DFT results

1. amorphous In-Ga oxide (In:Ga = 1:5), Ga atom (bonded to 4 O; 2.66 Å from the defect) at an O vacancy holding two H (charge 0; as two H on metals; the missing O was bonded to 3 Ga; nearest metals Ga at 1.9 Å, Ga at 1.9 Å, Ga at 2.1 Å, Ga at 3.1 Å and Ga at 3.6 Å): r²SCAN (remark: not checked against measurements; a learned potential made the glass; with the core hole its sign may differ) ΔE_B(Ga 1s, initial state) with respect to the pristine-film Ga average 0.43 eV, Ga 1s BE shift (initial state only, same atom, defective minus pristine) 0.08 eV
2. gaseous AuBr3, name: gold tribromide: ωB97M-V//ωB97X-D3(BJ) EA_ad 4.52 eV
3. GaAl3P4 in P-43m, point defect Mo_Ga, ordered alloy: r²SCAN (remark: the spin is unsure) unpaired-spin count for q = +1 2, unpaired-spin count for q = -1 0.0, m_loc(Mo), q = +1, PAW-sphere projection 1.63 μB
4. TiN in Fm-3m, ordered alloy with Sc on 1 of 8 Ti sites, neutral Ti7ScN8 cell of symmetry Fm-3m, in tension along [100], other stresses relaxed: r²SCAN volumetric strain at a tensile strain of 1% 0.7 %, volumetric strain at a tensile strain of 2.5% 1.6 %, volumetric strain at a tensile strain of 5% 3.3 %, volumetric strain at a tensile strain of 7.5% 5.0 %, volumetric strain at a tensile strain of 10% 6.8 %, volumetric strain at a tensile strain of 12.5% 8.5 %